La4 Pt3 (R-3c) by DFT-r2SCAN → average volume per atom 27.9 A^3/atom